{"compound": "TiGeO4", "space_group": "P-421m", "system": "2/2 superlattice", "method": "TASK", "threshold energy for strong absorption (10 per micrometer) [eV]": 3.875, "reflectivity at 589 nm [%]": 15.30, "refractive index at 589 nm": 2.285, "extinction coefficient k at 589 nm": 0.000, "refractive index at 193 nm": 2.073, "extinction coefficient k at 193 nm": 0.572}
{"compound": "GeSe2", "space_group": "I-42d", "method": "DFT (PBEsol)", "K0 [GPa]": 19}
{"compound": "Ti2Cu3", "space_group": "I4/mmm", "method": "r2SCAN meta-GGA", "net magnetization [μ_B/atom]": 0.3}
{"compound": "YLuAg2Te4", "space_group": "P-3m1", "system": "1/1 superlattice", "method": "PET-OMat-S (machine-learned potential)", "K0 [GPa]": 46}
{"compound": "Zr6Si2BC", "space_group": "Amm2", "system": "2/2 superlattice", "method": "r2SCAN meta-GGA", "crystal density [g/cm^3]": 5.885, "average nearest-neighbour interatomic distance [Å]": 2.429, "lattice parameter a [Å]": 17.89, "b [Å]": 3.548, "unit-cell parameter c [Å]": 11.14, "average bond length from C to its 6 closest atoms [Å]": 2.326}
{"compound": "Rb2SrCaP2", "space_group": "P-4m2", "method": "r2SCAN meta-GGA", "directional harmonic mean hole mass ⟨1/mh*⟩⁻¹ [m0]": 1.117, "polycrystalline shear modulus in the Voigt-Reuss-Hill approximation [GPa]": 10.30, "Young's modulus E in the Hill approximation [GPa]": 26.92, "C11 [GPa]": 46.11, "C12 [GPa]": 6.09, "C13 [GPa]": 16.50}
{"compound": "V2CoIrNi2Si6", "space_group": "Pm", "system": "1/1 superlattice", "method": "DFT (PBEsol)", "formation energy from the elements [eV per atom]": -0.5}
{"compound": "InSn", "space_group": "P-6m2", "system": "3 + 3 superlattice", "method": "r2SCAN meta-GGA", "remark": "doubtful: the k-mesh, or the interpolation on it, may be too coarse", "average nearest-neighbour interatomic distance [Å]": 3.293, "lattice parameter a [Å]": 3.293, "unit-cell parameter c [Å]": 17.15}
{"compound": "TiV2MoN2", "space_group": "Imm2", "method": "PET-OMAD-S (machine-learned potential)", "polycrystalline shear modulus in the Voigt-Reuss-Hill approximation [GPa]": 69.87, "Young's modulus E in the Hill approximation [GPa]": 184.3, "νH": 0.319, "speed of sound (longitudinal, polycrystalline) [km s⁻¹]": 6.214, "isotropic aggregate VS [km s⁻¹]": 3.204, "θD^el [K]": 478.4}
{"compound": "Zn2Cd2S2SeTe", "space_group": "C2", "system": "1/1 superlattice", "method": "DD-RSH-CAM", "threshold energy for strong absorption (10 per micrometer) [eV]": 3.505, "reflectivity at 589 nm [%]": 20.11, "refractive index at 589 nm": 2.626, "extinction coefficient k at 589 nm": 0.003, "refractive index at 193 nm": 2.634, "extinction coefficient k at 193 nm": 1.820}
{"compound": "GdAsO4", "space_group": "I41/amd", "method": "HSE06+BSE", "remark": "doubtful", "lowest direct exciton binding energy [eV]": 0.720, "energy of the first bright exciton [eV]": 5.257, "n_BSE(589 nm)": 1.846}
{"compound": "KNaNb2O6", "space_group": "P4mm", "system": "1/1 superlattice", "method": "DD-RSH-CAM", "threshold energy for strong absorption (10 per micrometer) [eV]": 4.962, "reflectivity at 589 nm [%]": 12.46, "refractive index at 589 nm": 2.091, "extinction coefficient k at 589 nm": 0.000, "refractive index at 193 nm": 2.771, "extinction coefficient k at 193 nm": 1.028, "measured": "Na0.5K0.5NbO3 (alloy, Amm2): refractive index 2.247 (film, at 670 nm, in the basal plane, 298 K, waveguide refractometry)"}
{"compound": "NbMoAs2", "space_group": "Imm2", "system": "1/1 superlattice", "method": "r2SCAN meta-GGA", "average volume per atom [Å³ per atom]": 17}
{"compound": "NaCl-type CdTe", "method": "DFT-LDA", "density of states within about 0.4 eV of the Fermi energy [states/eV per atom]": 0.432}
{"compound": "rutile CuF2", "space_group": "P42/mnm", "method": "DFT (PBEsol)", "remark": "doubtful: it relaxed to a cell whose proportions differ from the given one's by over 8%", "net magnetization [μ_B/atom]": 0.3}
{"compound": "Mg2Zn2S2SeTe", "space_group": "Pm", "system": "2/2 superlattice", "method": "AM05", "formation energy from the elements [eV per atom]": -0.8}